First-principles data

trigonal Al1 Hf1 Ni1 Pd1 (11-20) surface (space group #164), 10.4 Å thick film
functional: r2SCAN
D(E) averaged from about 0.2 eV below to about 0.2 eV above EF: 0.577 states/eV per atom